Calculated properties

Crystal; Theory; Remark; Result
Al0.8125Ga0.1875Sb/AlAs0.3125Sb0.6875 on InAs(001); HSE06 + SOC; -; "conduction band offset (AlAs0.3125Sb0.6875 relative to Al0.8125Ga0.1875Sb) -0.160 eV; valence band offset (Al0.8125Ga0.1875Sb relative to AlAs0.3125Sb0.6875) 0.226 eV; calculated Eg(Al0.8125Ga0.1875Sb) 1.335 eV; calculated Eg(AlAs0.3125Sb0.6875) 1.401 eV"
Al0.5625Ga0.4375N–Al0.0625Ga0.9375N heterointerface, strained to AlN (0001); HSE06 + SOC; this method failed a lab check: barrier for holes; valence band offset (Al0.5625Ga0.4375N relative to Al0.0625Ga0.9375N) -0.465 eV